A-type lanthanum oxide, F replacing O adjacent to a missing O atom (FO–VO), charge -3, spin 1, on the O site with 6 La at a mean 2.73 Å and the O site with 4 La at a mean 2.39 Å, about C1 symmetry, nucleus: La with 5 O at 2.35 to 3.01 Å and 1 F at 2.91 Å, with the most spin
functional: PBEsol on HSE06 geometries
remark: hardly checked against measurements for such a metal; the ground state is unsure; the orbital term is left out, and may be large; the isotropic part lacks core polarization
isotropic ¹³⁹La hyperfine coupling a: 55.6 MHz
axial ¹³⁹La hyperfine coupling b (A∥ = a + 2b): -3.43 MHz